Simulation summary

BeH2 in P4_2/mnm, tetragonal by r2SCAN -> K0 83 GPa
LiYMg8 in P3m1, trigonal by r2SCAN -> K0 34 GPa
Hf4GeSe9 in R-3m by r²SCAN+rVV10 -> K0 33 GPa
La4O5Te in P-3m1, trigonal by r2SCAN -> K0 103 GPa